Computed values

According to ωB97M-V//ωB97X-D3(BJ), gaseous Pt(MeCp) (name: (methylcyclopentadienyl)platinum) has a weight of Pt-centered 6s orbitals in the rearranged anion's excess-electron orbital of 48 %, a weight of Pt-centered 5d orbitals in the rearranged anion's excess-electron orbital of 39 %, a weight of C-centered 2p orbitals in the rearranged anion's excess-electron orbital of 12 % and an rms radius of the added electron's orbital after rearrangement of the anion of 1.8 Å.